First-principles data

formula  symmetry  system  theory  remark  result
alpha-Ta2C  P-3m1  -  MACE-MPA-0 (machine-learned potential)  -  softest optical mode frequency at q = 0 (negative if unstable) 114.0 cm^-1
V5Pd  Cmmm  -  MEAM (force field)  doubtful: it relaxed to a cell whose proportions differ from the given one's by over 8%  softest optical mode frequency at q = 0 (negative if unstable) 141.3 cm^-1
In5GaAl2O12  P1  +3% biaxial strain in the (100) plane  PBEsol  -  softest optical mode frequency at q = 0 (negative if unstable) 98.48 cm^-1; mean clamped-ion dielectric constant 4.527; static refractive index n(0) averaged over directions 2.128
AuInSTe  Cc  -  HSE06  -  softest optical mode frequency at q = 0 (negative if unstable) 25.43 cm^-1